compound  symmetry  system  functional  average volume per atom [Å³/atom]
Mn₂VZrHf₂Si₄  Cm  +0.8% uniaxial strain along [010]  GGA-PBEsol  15.0
PbAuSeF  P4/nmm  -  r²SCAN  20.1
Sr2PdGa3  P-6m2  -  GGA-PBEsol  24.4
FeBaO₂H  P4/mmm  -  GGA-PBEsol  11.5